First-principles data

methylated amorphous SiO2 (a model of SiOCH), with 2.8 Si-CH3 and 1.4 OH per nm², reaction O-H* + Hf(NO3)4 → O-Hf(NO3)3* + HNO3, 1.45 nm² cell, gas at 10 Pa by transition-state theory on r²SCAN+rVV10 (remark: this method missed its lab check on sticking probabilities; one patch of a glass that a learned potential made; the saddle covers only an earlier part of the step; the slab may have a lower form) → Arrhenius activation energy for reaction from the adsorbed state (250 °C) 0.43 eV, log10 of the first-order pre-exponential factor for reaction of the adsorbed species in s⁻¹ at 250 °C 12.6, log10 of the first-order rate constant for reaction of the adsorbed species, in s⁻¹, at 250 °C 8.5, log10 of the reaction probability at 250 °C -1.5
bare W(110), reaction [C2H3O2]* + Mo(CO)6 → [C2H3O2]Mo(CO)5* + CO at a full inhibitor layer of acetic acid (bound by AcOH → C2H3O2* + ½ H2; 7.4 per nm²), less one molecule per cell,, 1.48 nm² cell, gas at 10 Pa by transition-state theory on optB88-vdW//r²SCAN+rVV10 (remark: not checked against measurements; a lower path may exist; with estimated vibrations) → Arrhenius activation energy for reaction from the adsorbed state (250 °C) 1.91 eV, log10 of the first-order rate constant for reaction of the adsorbed species, in s⁻¹, at 250 °C -8.4, log10 of the reverse rate constant in s⁻¹ at 250 °C 3.7, log10 of the reaction probability at 250 °C -21.5
(111) face of TiN with a complete NH adlayer in the bulk-continuation nitrogen sites, reaction N-H* + RuO4 → N-RuO3(OH)*, surface cell area 0.93 nm², p = 10 Pa by transition-state theory on optB88-vdW//r²SCAN+rVV10 (remark: r2SCAN+rVV10 missed its lab check on sticking probabilities; a structure isn't fully relaxed; includes a rearrangement of the surface) → Arrhenius activation energy for reaction from the adsorbed state (250 °C) 0.66 eV, log10 of the first-order rate constant for reaction of the adsorbed species, in s⁻¹, at 250 °C 5.9, log10 of the forward rate per site in s⁻¹ at 250 °C, ignoring the reverse reaction 4.2
amorphous Si3N4, surface groups: 4.3 NH2/nm² + 4.3 NH/nm², reaction N-H* + HfCl4 → N-HfCl3* + HCl at a full inhibitor layer of butanoic acid (bound by nPrCOOH + NH2* → C4H7O2* + NH3; 4.3 per nm²), less one molecule per cell,, surface cell area 1.16 nm², p = 10 Pa by transition-state theory on rev-vdW-DF2//r²SCAN+rVV10 (remark: not checked against measurements; its edge-sharing tetrahedra may be unusually reactive; one patch of a glass that a learned potential made; the slab has a lower form; with estimated vibrations) → Arrhenius activation energy for reaction from the adsorbed state (250 °C) 1.59 eV, log10 of the first-order rate constant for reaction of the adsorbed species, in s⁻¹, at 250 °C -2.2, log10 of the reverse rate constant in s⁻¹ at 250 °C 8.1, log10 of the reaction probability at 250 °C -8.0
amorphous Al2O3 with 7.2 OH per nm², reaction [C2H3O2]* + Mo(PhEt)2 → [C2H3O2]Mo(PhEt)* + PhEt (Mo(PhEt)2 = bis(ethylbenzene)molybdenum) at a full inhibitor layer of acetic acid (bound by AcOH + OH* → C2H3O2* + H2O; 5.4 per nm²), 1.11 nm² cell, gas at 10 Pa by transition-state theory on optB88-vdW//r²SCAN+rVV10 (remark: not checked against measurements; an unconfirmed saddle; one patch of a glass that a learned potential made; the reference layer relaxed to a lower form; the slab has a lower form; with estimated vibrations) → Arrhenius activation energy for reaction from the adsorbed state (250 °C) 1.36 eV, log10 of the first-order rate constant for reaction of the adsorbed species, in s⁻¹, at 250 °C -0.1, log10 of the reaction probability at 250 °C -10.4
bare Ru(0001), reaction HfI4 → HfI3* + I* at a full inhibitor layer of ethanol (bound by EtOH → C2H5O* + ½ H2; 5.7 per nm²), less one molecule per cell,, 1.57 nm² cell, gas at 10 Pa by transition-state theory on optB88-vdW//r²SCAN+rVV10 (remark: not checked against measurements; from a constrained structure, not a true saddle; the inhibitors move aside, over an unknown barrier; the rate leaves out the wait in a deeper state, so may be far too fast; the top may be a constrained point on the way into the layer; with estimated vibrations) → Arrhenius activation energy for reaction from the adsorbed state (250 °C) 0.00 eV, log10 of the first-order rate constant for reaction of the adsorbed species, in s⁻¹, at 250 °C 12.0, log10 of the reverse rate constant in s⁻¹ at 250 °C -9.3, log10 of the reaction probability at 250 °C -1.0
non-crystalline HfO2 with an areal fluorine density of 6.7 atoms nm⁻², reaction F* + SiMe3(NMe2) → NMe2* + SiMe3F (SiMe3(NMe2) = (dimethylamino)trimethylsilane), surface cell area 1.19 nm², p = 10 Pa by transition-state theory on r²SCAN+rVV10 (remark: this method missed its lab check on sticking probabilities; one patch of a glass that a learned potential made; the slab has a lower form) → Arrhenius activation energy for reaction from the adsorbed state (250 °C) 1.58 eV, log10 of the first-order pre-exponential factor for reaction of the adsorbed species in s⁻¹ at 250 °C 12.9, log10 of the first-order rate constant for reaction of the adsorbed species, in s⁻¹, at 250 °C -2.3, log10 of the reverse rate constant in s⁻¹ at 250 °C 6.1, log10 of the reaction probability at 250 °C -8.1